Simulation summary

Formula	Space group	Functional	Calculated bandgap energy [eV]	observed
Li2Cu2NpTe4	C2/m, monoclinic	HSE06	0.00	-
AcFePuO6	P312, trigonal	r2SCAN+U	1.15	-
Na4Pt3O8	R-3m	HSE06	2.85	-
LaPd2H3	Cc	HSE06	1.45	-
Rb2CuAs	Cmcm, orthorhombic	HSE06	1.80	-
Hg3AsI3	Pm, monoclinic	HSE06	1.06	-
BaAg3F12	R-3c, rhombohedral	r2SCAN	0.00	-
Sr2GeF8	C2/m, monoclinic	r2SCAN	6.30	-
C15H13BrO4	P-1, triclinic	HSE06	4.89	-
KTaVO5	C2/c	HSE06	2.26	-
CmCr2B6	Immm	r2SCAN	0.00	-
LaZr3F15	R3m, rhombohedral	HSE06	8.29	-
Ca2CdSnBr8	P2/m, monoclinic	HSE06	3.48	-
SbTeI (antimony telluroiodide)	C2/m, monoclinic	HSE06	1.20	SbTeI (phase not stated): optical gap = 1.25 eV (along c, light polarised E parallel to c)
Ba3Bi5	Fdd2, orthorhombic	HSE06	0.00	-
Na3MoF7	Cm, monoclinic	r2SCAN+U	3.51	-